Simulation summary

HSE06 hybrid DFT predicts that a Si atom (bonded to 3 O at 1.63 to 1.68 Å and 1 Si at 2.58 Å; 1.4 Å from the defect's centre; 2.0 Å into the amorphous SiO2 from the interface) at an O vacancy (charge 0; 3.1 Å into the amorphous SiO2 from the interface) in a stack of all-amorphous HfO2-on-SiO2 stack (remark: one small model of the interface) has a q_IAO(Si) in the ground state of 1.31 e. PBE0-D3(BJ) predicts that the gas-phase reaction Te(tBu)2 + HF → Te(tBu)F + isobutane (remark: not checked against measurements) has a reaction enthalpy at 298 K of 2.7 kJ/mol and a reaction entropy at 298 K and 1 bar of 40 J/(mol K). HSE06 on r2SCAN+rVV10 geometries predicts that an m-HfO2 (010) slab in vacuum (P21/c, 6 cation layers) (each face losing 1 O per 26 Å² and gaining 2 Cl for every O lost) (remark: not checked against measurements) has a surface formation energy (mean of both faces, relative to the crystal and free HCl and H2O at 0 K) of 1.1 J/m², an E_form referenced to monoclinic P21/c bulk and free molecular HCl and H2O at 0 K of 312.4 meV per cation, an oxygen-to-chlorine substitution energy of the bare film per O replaced by 2 Cl (reactant HCl, byproduct H2O, negative if favorable) of -0.479 eV, a vacuum-level difference ΔE_vac between the two sides (absolute value) of 0.02 eV and an ionization energy shift with respect to the bare film (referenced to the bulk band edge, average of both faces) of 0.31 eV. HSE06 hybrid DFT gives Hg on Si's site in α-quartz SiO2 (P3221) (in its lowest form at each charge) (remark: a doubtful state; the supercell may bias an open shell's anisotropy; depends on the cell's size; not checked against measurements) a CTL (0/-1) referenced to the valence band edge, cell volume changed hydrostatically by -1.5% of 3.126 eV, a CTL (0/-1) referenced to the valence band edge, cell volume changed hydrostatically by +1.5% of 3.244 eV, a defect level E(0/-1) − Ev, (001) biaxial strain of -2% of 2.983 eV, a Fermi level above EV at which the stable charge state changes between 0 and -1, for the lowest-energy defect orientation at -1% strain under uniaxial stress along [100] of 3.181 eV and a Fermi level above EV at which the stable charge state changes between 0 and -1, for the lowest-energy defect orientation at +1% strain under uniaxial stress along [100] of 3.251 eV. LAK ΔSCF on r2SCAN geometries predicts that an In atom (neighbours O at 2.06, 2.12, 2.15, 2.29, 2.31 and 2.45 Å; nearest metal Zn at 2.93 Å; 3.43 Å from the defect) at interstitial H (charge +1; as a hydroxyl; nearest metals Zn at 2.5 Å, Ga at 2.6 Å, In at 2.6 Å, Zn at 2.9 Å and In at 3.1 Å) in amorphous InGaZnO4 (cooled at 270 K/ps) (remark: not checked against measurements; a learned potential made the glass; without the cell's charged background, about 0.2 eV higher per unit of positive charge) has a core-electron binding energy shift ΔCEBE of In 3d from the In mean in the defect-free film of -0.04 eV. r2SCAN+rVV10 predicts that bare buckled-dimer Si(100), p(2×2) cell, following HBr adsorption to 3.4 × 10¹⁴ molecules cm⁻² (1.18 nm^2 surface supercell) has a q_H from Bader charge analysis, averaged over added H with 1 Si in the first coordination shell of -0.65 e and an average H–Si distance for added H with 1 bonded Si neighbours of 1.489 Å. rev-vdW-DF2 gives adsorbed SiF2CH3 on Si-terminated CoSi2(111) a minimum bond length from adsorbed-species silicon to surface cobalt of 2.35 Å, an adsorbate C–H bond length of 1.10 Å, an adsorbate C–Si bond length of 1.87 Å and an adsorbate Si–F bond length of 1.63 Å. DFT (PBEsol) predicts that AlN (wurtzite), Nd content 25% of cation sites (zero stress, single Al36Nd12N48 SQS, homogeneous polarization switching via the nonpolar h-BN-like phase) (remark: not checked against measurements) has a polarisation switching barrier of 261.5 meV per formula unit, an energy of the switched state relative to the initial state, with the dopant sites unchanged of 14.6 meV per formula unit and a switched charge density along c divided by two (Ps) of 113.7 μC/cm2. r2SCAN + Boltzmann transport with a constant mean free path predicts that filled Re3B-type NPV3 (after r2SCAN structural relaxation, unit cell with a < c < b) (remark: this method missed its lab check) has an apparent carrier density 1/(e·abs(⟨RH⟩)) at 295 K of 3.78 ×10²² cm⁻³ and a Hall-effect mobility at 295 K per nm of carrier mean free path of 1.43 cm²/(V s). r2SCAN (VASP) predicts that Sn_C at the (111) intrinsic stacking fault in carbon (C) (Fd-3m) (charge state 0) (remark: not checked against measurements) has a segregation energy at the site closest to the fault plane (negative = bound) of -0.877 eV and a change in fault energy per 1% of sites, estimated for a dilute random solid solution of -30.9 mJ/m². optB88-vdW//rev-vdW-DF2 predicts that the elementary step MoCl2* + H* → MoCl* + HCl* on hexagonal MoSi2(10-11) with Si termination (remark: the same calculation in rev-vdW-DF2 missed its lab check; a bond is so stretched that an adsorbate may be little more than its pieces; the saddle is only one stage's, and another may be higher; the path may not begin at the reactant's pose; DFT didn't follow the whole path) has an activation energy relative to the separately adsorbed reactants of 1.26 eV. r2SCAN meta-GGA predicts that a W_C center in 4H-carborundum (at the 2b Wyckoff position with 4 Si nearest neighbours, average distance 1.88 Å) (remark: the spin is unsure) has an unpaired-electron count n_unp at a net charge of +3 of 1, an unpaired-electron count n_unp at a net charge of +2 of 0.0, an unpaired-electron count n_unp at a net charge of +1 of 1, an unpaired-electron count n_unp at a net charge of 0 of 0.0, an unpaired-electron count n_unp at a net charge of -1 of 1 and a W site-projected magnetic moment inside the PAW augmentation sphere, defect charge +3 of 0.62 μ_B. r2SCAN+rVV10 predicts that a Ge_Se center in 2H-tungsten(IV) selenide (P6_3/mmc) (remark: the spin is unsure) has an unpaired-electron count n_unp at a net charge of -1 of 1, an unpaired-electron count n_unp at a net charge of -2 of 0.0 and a Ge site-projected magnetic moment inside the PAW augmentation sphere, defect charge -1 of 0.26 μ_B. rev-vdW-DF2 predicts that In filling a single Rh vacancy 0.8 Å beneath the MnP-type RhSi(011) surface with Si termination (lattice constants ordered b < a < c, indium displaced from the site upon relaxation) (remark: this method missed its lab check on pure metals) has a reaction energy of In-for-Rh substitution by InH3 gas, with 3/2 H2(g) and solid Rh as by-products of -0.72 eV. ωB97M-V without VV10//ωB97X-D3(BJ) gives gaseous LaMeCl2 (name: dichloro(methyl)lanthanum) (remark: not checked against measurements) a rotationally averaged electronic polarisability in the static limit of 13.2 Å^3. r2SCAN+rVV10//rev-vdW-DF2 gives chlorine-assisted abstraction NH3* + Cl* → NH2* + HCl* on Mo(110) precovered with 8.9 Cl per nm² (cell cross-section 1.12 nm^2) (remark: the same calculation in rev-vdW-DF2 missed its lab check on clean surfaces' barriers; the layer rearranges into a higher form than its reference, and a lower one may exist; the barrier may be too high, as the path starts above the reactants' lowest state) an activation energy relative to the separately adsorbed reactants of 1.16 eV. r2SCAN+rVV10 predicts that Hf(MeCp)2Me(OMe) adsorbed on β-Si3N4(0001) with 6.0 NH2 and 6.0 NH per nm² (adsorbed as the whole molecule, 0.67 per square nanometre) (remark: not checked against measurements) has a ΔE_ads (negative means binding) of -0.83 eV. ωB97X-D3(BJ) gives gaseous Ni(CO)(N2)⁺ (doublet, cation of: carbonyl(dinitrogen)nickel) a ZPE of 0.428 eV, a harmonic wavenumber of the lowest-frequency vibration of 67 1/cm and a maximum harmonic vibrational wavenumber of 2509 1/cm. transition-state theory with Eckart tunneling on PBE0-D3(BJ)//ωB97X-D3(BJ) predicts that the gas-phase addition pathway from WOCl4 + H2 to WH(OH)Cl4 (remark: not checked against measurements; may be far slower at low pressure) has a log10 of the high-pressure-limit rate constant (cm³ molecule⁻¹ s⁻¹) at 100 °C of -36.8, a log10 of the high-pressure-limit rate constant (cm³ molecule⁻¹ s⁻¹) at 200 °C of -31.8, a log10 of the high-pressure-limit rate constant (cm³ molecule⁻¹ s⁻¹) at 300 °C of -28.4 and a log10 of the high-pressure-limit rate constant (cm³ molecule⁻¹ s⁻¹) at 400 °C of -25.9. r2SCAN meta-GGA predicts that one added water molecule (whole or as two hydroxyls) in amorphous In-Ga oxide (In:Ga = 1:1) (at a site beside a void where it rests at charge 0 as two hydroxyls, with O bonded to In at 2.16 Å, In at 2.16 Å, Ga at 2.17 Å, and O bonded to Ga at 2.09 Å, In at 2.18 Å, Fermi level at the conduction band minimum, against water vapour) (remark: a learned potential made the glass; not checked against measurements, and a related check on crystals missed; without dispersion; one site in one model) has a formation energy of the defect in the 0 charge state of -1.03 eV. r2SCAN+rVV10 gives the etch step *RuF + *F → RuF2(g) (the Ru is an adatom, and takes F from the terrace) on F-covered Ru(0001) (4.0 F atoms per nm² on the terrace) (1.01 nm^2 surface supercell) (remark: not checked against measurements; the open-shell product is less sure) a highest overall barrier between any state and a later state, with the desorption step counted of 4.05 eV. r2SCAN+rVV10 gives polar orthorhombic (Pca21) Hf0.5Zr0.5O2 with Ba on 3.12% of the cation sites and compensating vacancies on 1.56% of the O sites ((111) film at -3% biaxial strain, one quasi-random Zr16Hf15BaO63 cell, single domain, axis 1 the long one and 3 along the polarization as counted from fluorite) a clamped-ion piezoelectric coefficient e33 of 0.59 C/m2, an e33 (internal-strain contribution) of -3.21 C/m2 and an elastic constant C33 without internal-strain relaxation of 455 GPa. rev-vdW-DF2 predicts that scission of surface-bound CH3C(CH)O into surface-bound CH3CO and CH on Ir(111) (remark: not checked against measurements) has a reaction energy with each species adsorbed separately of -0.50 eV. r2SCAN-D4//ωB97X-D3(BJ) gives the gas-phase dissociative electron attachment e⁻ + MoCp2Cl → MoCpCl⁻ + Cp (remark: not checked against measurements) a thermodynamic threshold energy at 0 K of 2.68 eV. r2SCAN+rVV10 on rescaled r2SCAN geometries gives P bound to a monovacancy in elemental rhodium (Rh) (Fm-3m) (P coordinated by 12 Rh) (remark: not checked against measurements) a binding energy of interstitial phosphorus to the vacancy excluding ZPE (positive for attraction) of 3.20 eV. r2SCAN meta-GGA gives interstitial F in amorphous In-Zn oxide (In:Zn = 1:3) (at a site where it rests at charge -1 as a fluoride ion, with F bonded to Zn at 2.04 Å, Zn at 2.09 Å, Zn at 2.26 Å, Fermi level at the conduction band minimum, against ½F2) (remark: a learned potential made the glass; not checked against measurements; one site in one model) a formation energy of the defect in the -1 charge state of -3.08 eV. B2GP-PLYP-D3(BJ)//ωB97X-D3(BJ) predicts that the gas-phase ion-pair formation e⁻ + GeCl2(NCMe) → GeCl(NCMe)⁺ + Cl⁻ + e⁻ (NCMe: acetonitrile) (remark: not checked against measurements) has a thermodynamic threshold energy at 0 K of 6.49 eV. DFT-LDA predicts that tetragonal (P42/nmc) ZrO2 with Ge on 6.25% of the cation sites (clamped to the polar phase's (001) plane at +1% biaxial strain, in its own lowest orientation, one quasi-random Zr30Ge2O64 cell) (remark: the same calculation in r2SCAN+rVV10 missed its lab check; the tetragonal cell is distorted, and is tetragonal only on average) has a mean static dielectric constant at fixed strain of 34.1, a static permittivity normal to the film at fixed strain, with its fourfold axis in the film's plane of 40.6, an ε_min^S (static, smallest principal value) of 19.7, a middle principal static relative permittivity at fixed strain of 36.6 and a largest principal low-frequency dielectric constant, clamped (fixed strain) of 46.0. ωB97M-V/SMD//B3LYP-D4 with no outer waters predicts that [Mg(NH2OH)(H2O)5]²⁺ dissolved in water (octahedral, singlet, ligand bound by 1 O on N, protonated at amine N; ligand, in any protonation state: hydroxylamine) has a Wiberg bond order from Mg to the ligand's O on N of 0.12 and a WBI(Mg–OH₂) of 0.09. LAK ΔSCF on r2SCAN geometries predicts that a Zn atom (neighbours O at 1.93, 1.94, 1.97 and 2.07 Å; nearest metal Zn at 2.87 Å; 2.25 Å from the defect) at interstitial H (charge +1; as a hydroxyl; nearest metals Zn at 2.2 Å, Zn at 2.5 Å, Zn at 2.5 Å, In at 2.7 Å and Zn at 3.1 Å) in amorphous In-Ga-Zn oxide (In:Ga:Zn = 1:1:2) (remark: not checked against measurements; a learned potential made the glass; without the cell's charged background, about 0.2 eV higher per unit of positive charge) has a core-electron binding energy shift ΔCEBE of Zn 2p from the Zn mean in the defect-free film of -0.19 eV. ωB97X-D3(BJ) predicts that gaseous ZrOCl2 (name: dichlorooxozirconium) has a charge on the Zr atom from Hirshfeld population analysis (HPA) of 0.92 e, a charge on the O atom from Hirshfeld population analysis (HPA) of -0.44 e and a Hirshfeld net atomic charge on each chlorine of -0.24 e. r2SCAN meta-GGA predicts that the H-decorated N dangling bond at an Si–N–Si site close to the Si2N2O-on-Si(001) interface (z = 3.2 Å into amorphous Si2N2O, with z = 0 at interface 2) (remark: one site in one model; shallow levels aren't counted; a lower structure may be missing) has a stable charge q for EV ≤ EF ≤ EC of Si of 0.00 e.